DFT results

With r2SCAN, we obtain for the (100) surface of CoHf₂Mn [No. 123] (top layer 2 Hf, then MnCo) a work function Φ of 3.85 eV.

Calculations on the O_Se defect in cubic RuSe₂ (at the allowed chemical potentials that minimize its formation energy) with r2SCAN with HSE06 band edges (remark: further charges may be stable) yield a defect formation energy E^f for a mid-gap Fermi level of 1.88 eV.